K2Cs2TeO5 (P42/mnm, no. 136), ion: Ag, by: interstitial, directions: 1 by a learned potential (on structures that it relaxed and DFT didn't) => MLIP migration barrier of interstitial Ag along the lowest-energy path 1.10 eV